{"formula": "Ru substituting for Si at the coincidence interface of Si-terminated CoSi2(111) with Ru(0001)", "case": "most stable site, one solute atom per 0.86 nm², matched at 7:13 surface cells, rotated by 5.2°, Ru strained by 2% and 2%", "xc": "r²SCAN", "remark": "an idealized interface, with no sites tried inside the Ru", "distance between the ruthenium solute and its closest silicon neighbor [angstrom]": 2.36, "distance between the ruthenium solute and its closest cobalt neighbor [angstrom]": 2.62, "QTAIM charge of the Ru solute [e]": -0.88, "Voronoi volume of the Ru solute [Å3]": 11.4}